Computed values

[DFT (r2SCAN)] V2CoNi2Si4 in P3m1, Cu_Ni defect (next to 2 Si and 6 V), site fraction 1/8 (remark: doubtful): density of states within about 0.4 eV of the Fermi level = 0.528 states/eV per atom, spin polarisation near the Fermi level = -4.03 %, net spin moment of the cell = 2.859 μB, largest spin moment on one atom = 1.402 μB
[r²SCAN+rVV10] NiAg2Cu5 in R3m, Li_Cu defect (site 2 of 5), 20% Li substitution: density of states within about 0.4 eV of the Fermi level = 0.409 states/eV per atom, spin polarisation near the Fermi level = -22.73 %, net spin moment of the cell = 0.294 μB, largest spin moment on one atom = 0.388 μB